Calculated properties

HSE06 run on oxygen vacancy close to the interface between amorphous SiO2 and (-201) β-Ga2O3, site in the amorphous SiO2 film, 4.2 Å off interface 2, CN = 2 (Si) (remark: one site in one model; shallow levels aren't counted) finished: most stable charge state q with Fermi level at the valence-band maximum of β-Ga2O3 = 2 e, equilibrium charge state for EF at EC of β-Ga2O3 = 0.00 e